Simulation summary

At the LDA level, K₂CuAuI₆ (space group I4/mmm) (remark: doubtful: the gap is so narrow that the bands may be inverted) shows a hole conductivity effective mass (directional harmonic mean) of 0.160 m₀.
According to PBEsol, KTlO (space group C2/m) (+0.8% uniaxial deformation along [100]) has a hole conductivity effective mass (directional harmonic mean) of 1.496 m₀.
According to r2SCAN+rVV10, Lu2S3 (space group R-3m) (-1% biaxial strain in the (0001) plane) has a hole conductivity effective mass (directional harmonic mean) of 0.783 m₀.
According to r2SCAN+D3(BJ), CBrN (space group Imm2) (remark: doubtful) has a hole conductivity effective mass (directional harmonic mean) of 1.486 m₀.
At the mTASK level, Cs₄Ag₂AsBi (space group Amm2) shows a hole conductivity effective mass (directional harmonic mean) of 1.919 m₀.
According to r2SCAN, ordered Sn₁.₅GeSi₀.₅N₄ (space group R3m) (-0.5% uniaxial deformation along [1-100]) has a hole conductivity effective mass (directional harmonic mean) of 0.661 m₀, an energy relative to the unstrained structure of 0.379 meV atom⁻¹ and a uniaxial normal stress (compression negative) of -1.903 GPa.
According to LDA, ZnGaAlS₄ (space group I-4) (at a pressure of 1 GPa) has a hole conductivity effective mass (directional harmonic mean) of 0.459 m₀.
At the HLE16 level, ordered CoPSe₀.₇₅S₀.₂₅ (space group R3) (keeping the Rh₄P₄Se₃S lattice) shows a hole conductivity effective mass (directional harmonic mean) of 0.423 m₀.